DFT results

| Crystal | Symmetry | System | Theory | Result |
|---|---|---|---|---|
| HfO<sub>2</sub> | No. 60 | under 6 GPa pressure | PW91 | electron band mass 1.04 m_0 |
| AlBN<sub>2</sub> | No. 156 | under 8 GPa pressure | DFT-PBE | electron band mass 0.50 m_0 |
| rutile SnO2 | P42/mnm | +0.75% uniaxial strain along [100] | DFT-PBEsol | E(ε) − E(0) 0.218 meV atom⁻¹; tension-positive uniaxial stress 0.819 GPa |
| TiV<sub>2</sub>W<sub>3</sub>N<sub>6</sub> | No. 44 | [001] axis strained uniaxially by +1.5% | DFT-r2SCAN | electronic DOS in a window of about ±0.4 eV centered on the Fermi energy 0.358 states/eV per atom; E(ε) − E(0) 3.889 meV atom⁻¹; tension-positive uniaxial stress 8.827 GPa |
| Ga3AlP2As2 | P3m1 | - | optB88-vdW | calculated minimum vertical band gap 0.837 eV |
| TaW | Cmmm | - | DFT-r2SCAN | polycrystalline P-wave velocity 4.436 km/s; polycrystalline shear wave velocity 2.050 km/s; θ<sub>D</sub>^el 268.1 K |
| Cd2SeTe | Cm | -2% biaxial strain in the (001) plane | DFT-PBEsol | E(ε) − E(0) 6.634 meV atom⁻¹; mean in-plane normal stress in the tension-positive convention -1.605 GPa |
| Ba<sub>3</sub>SnTa<sub>2</sub>O<sub>9</sub> | No. 164 | - | DFT-PBEsol | ΔE<sub>f</sub> -2.79 eV per atom |